Simulation summary

the gas-phase abstraction Ru(MeCp)2 + H → Ru(cyclo[C(CH2)CHCHCHCH])(MeCp) + H2 was studied in PW6B95-D3(BJ)//ωB97X-D3(BJ) (remark: the same calculation in ωB97M-V missed its lab check on activation energies), where its activation enthalpy at 298 K (from separated reactants, doublet path) equals 22.3 kJ/mol.

One argon atom captured by a single vacancy in Pd (Fm-3m) was studied in r²SCAN (remark: not checked against measurements; run without spin, though r2SCAN would give the crystal moments; the small cell strains the interstitial, raising its energy), where its log10 of the vacancies per host atom needed to trap half of the Ar (100 °C) equals -65.7, its log10 of the vacancies per host atom needed to trap half of the Ar (400 °C) equals -35.8 and its log10 of the vacancies per host atom needed to trap half of the Ar (800 °C) equals -21.9.

An O atom (bonded to 1 Ga and 3 Zn; 2.83 Å from the defect) at interstitial H (charge -1; as H on metal; nearest metals Zn at 1.7 Å, Ga at 1.8 Å, Ga at 2.7 Å, Zn at 2.8 Å and Zn at 3.0 Å) in a-GaZnO (Ga:Zn = 1:2) was studied in LAK on r2SCAN geometries (remark: such values missed their lab check; a learned potential made the glass; usually not the lowest form at this charge; includes a lasting rearrangement of the glass), where its quadrupole coupling C_Q of ¹⁷O equals 1.67 MHz.

The reaction SiH3CH3(g) → SiH2CH3* + H* (dissociative adsorption; SiH2CH3 goes to the C atom and H to the Si atom) at two bonded surface atoms (bare Si and bare C) on (11-20) surface of 4H-SiC with H adsorbed on the remaining sites (simulation cell of area 1.07 nm²) was studied in HSE06-D3(BJ)//r2SCAN+rVV10 with a ωB97M-V cluster correction (remark: r2SCAN+rVV10 missed its lab check on barriers), where its activation barrier (from the adsorbed state) equals 0.23 eV, its transition-state energy (relative to the separated reactants) equals -0.40 eV, its reverse barrier equals 2.53 eV and its overall barrier (largest rise from any state to a later one) equals 0.23 eV.

Within r2SCAN on r2SCAN+rVV10 geometries, an N atom (bonded to 2 C and Si, and to Mo of the surface) of intact adsorbed SiH3(NMe2) on bare Mo(110) (coverage 0.89 per nm²) (remark: at best metastable, as a reacted form is lower) is found to have a Bader charge of N (ground state) of -1.48 e, a Bader charge of N (with the core hole, counting its charge) of -1.31 e and an adsorbate's gain of Bader electrons with the core hole (which overstates the charge transfer) of 0.61.

Within r2SCAN on r2SCAN+rVV10 geometries, the reaction Si-N + H2 → Si-H + H-N of one molecule with one Si-N bond in hydrogenated amorphous silicon carbonitride (a-SiCN:H, 21 at.% H, Si46N32C26H28 cell) (a single 1.74 Å bond taken as typical, Si under attack has 2 Si–N and 2 Si–C bonds, leaving N bridges 3 Si with angles of 90° and 129° to the attacked bond) (remark: the same calculation in r2SCAN+rVV10 missed its lab check on reaction energies; the glass is a bond-switching model; other bonds change too; this glass's gap and easiest reactions may be those of defects; the attacked bond doesn't fully break) is found to have a reaction energy (from the free gas and the empty glass, negative if favourable) of 1.69 eV.

A C atom (in C6H14N; bonded to 3 H and C; one of 4 alike) of the adsorbed product of the step SiH3* → SiH2* + H* (earlier: SiH3(NiPr2) dissociates at its bond to NiPr2) on bare wurtzite ZnO(10-10) (coverage 0.75 per nm²) was studied in r2SCAN+rVV10 (remark: the product may have lower forms), where its bond length C-H equals 1.09 Å, its bond length C-C equals 1.52 Å and its height above the adsorbate-free surface's top heavy atom equals 2.8 Å.

Within r2SCAN ΔSCF on r2SCAN+rVV10 geometries, a C atom (in C10H26MoN3O; bonded to 3 H and N; one of 2 alike) of the adsorbed product of the step O-Mo(NtBu)2(NMe2)* + H2O → O-Mo(NtBu)(NHtBu)(NMe2)(OH)* (earlier: Mo(NtBu)2(NMe2)2 binds at O-H and loses NMe2 as HNMe2) on low-cristobalite SiO2 (101) facet terminated by single silanols at 4.9/nm² (areal coverage of 0.61 per square nanometer) (remark: not checked against measurements; the product may have lower forms) is found to have a core-level C 1s binding-energy shift (relative to C bonded to 3 H and N in gaseous Mo(NtBu)2(NMe2)2) of 0.40 eV, an initial-state part of the C 1s shift (relative to C bonded to 3 H and N in gaseous Mo(NtBu)2(NMe2)2) of 0.99 eV and a final-state (screening) part of the C 1s shift (relative to C bonded to 3 H and N in gaseous Mo(NtBu)2(NMe2)2) of -0.59 eV.

the reaction Mo(C6H6)2* → Mo(cyclo[CCHCHCHCHCH])(C6H6)* + H* on Si-terminated tetragonal MoSi2(112) precovered with 6.1 Cl per nm² (A = 1.65 nm²) was studied in harmonic transition-state theory on optB88-vdW//rev-vdW-DF2 (remark: the same calculation in rev-vdW-DF2 missed its lab check on clean surfaces' barriers; the surface itself rearranges; includes a transfer of charge that depends on the cell, and is probably overstated; the layer rearranges into a higher form than its reference, and a lower one may exist; the search may have missed a lower arrangement of the layer; may include a further rebuilding of the surface; only an estimate, as no saddle converged; may be too fast, as any rise to the separated fragments isn't counted), where its log10 of the forward rate constant in s⁻¹ (200 °C) equals -1.9, its log10 of the forward rate constant in s⁻¹ (300 °C) equals 0.3 and its log10 of the forward rate constant in s⁻¹ (400 °C) equals 2.0.

Within r2SCAN+rVV10 on r2SCAN geometries, Mg interstitial in a-Ta3N5 (charge state +2, E_F at midgap, averaged over the lowest-energy site of each cell) (remark: not checked against measurements; a learned potential made the glass; the glass settled further in some cells) is found to have a solution energy (against bulk Mg) of -3.69 eV and a solution energy (against a free Mg atom) of -5.51 eV.

The silver interstitial (Ag_i) in c-BN (each chemical potential set to the energy per atom of the pure element) was studied in HSE (remark: a lower state may be missing; not converged with the cell's size; not checked against measurements), where its formation energy with Fermi level at valence band top (charge +2) equals 15.92 eV.

Within r2SCAN+rVV10, the removal of one surface atom as Ir(g) on O-covered Ir(111) at a coverage of 3.9 O atoms/nm², starting from the clean surface (cell area 0.76 nm²) (remark: not checked against measurements; an upper bound) is found to have a removal energy (at the easiest site found, with any ligands taken from the surface) of 8.87 eV.